First-principles data

compound & space group & system & method & calculated bandgap [eV] & expt. \\
\hline
ZrS$_{2}$O$_{6}$ & P$\bar{3}$m1 & in the ZrSe$_{2}$O$_{6}$ lattice & evGW@r2SCAN & 6.2 & - \\
GaInO$_{3}$ II & - & - & GW (G0W0@r2SCAN) & 3.4 & GaInO3 (β-Ga2O3 type, C2/m): band gap = 3.3 eV (approximate) \\